Simulation summary

Calculations on S substituting for Ni (site 1 of 2) in SrNi4O8 (R-3m) (1 in 8) with PBEsol+DMFT yield a maximum dynamically screened moment of a d shell in the paramagnetic state of 1.720 Bohr magnetons and a largest instantaneous d-shell magnetic moment of 1.802 Bohr magnetons.